DFT results

Within r2SCAN on HSE06 geometries, a vacant nitrogen site neighboring a beryllium substitutional on boron in c-BN (charge +1, spin 1/2, about C3v symmetry, nucleus: N with 4 B at 1.49 to 1.61 Å, 1.49 Å from the atom with the most spin, mean of 3 alike) is found to have a ¹⁴N NQCC of -0.49 MHz and a N↑ − N↓ in the atom's Voronoi cell of 0.017 electrons.
Within r2SCAN on HSE06 geometries, a gold substitutional on aluminum in wurtzite AlN [P63mc, No. 186] (charge +1, spin 3/2, about C3v symmetry, nucleus: N with 3 Al at 1.89 to 1.91 Å and 1 Au at 2.11 Å, 2.11 Å from the atom with the most spin, mean of 3 alike) is found to have a ¹⁴N NQCC of 4.05 MHz and a N↑ − N↓ in the atom's Voronoi cell of 0.442 electrons.